Calculations on a surface Ru atom (bonded to 6 Al and 4 Ru, and to S of the adsorbate; 0.1 Å above the adsorbate-free surface's top heavy atom) beside reacted MeSH (split into CH3S (on Ru) and H (on Ru)) on clean (110) surface of RuAl (coverage 1.00 per nm²) with RPBE ΔSCF on r2SCAN+rVV10 geometries (remark: its lab check passed, but had no case like this; its calibration, in a metal, may not carry over; other products may be lower) yield a binding energy of the Ru 3d5/2 photoemission line (zero at the Fermi level, calibrated using one measured line) of 279.01 eV.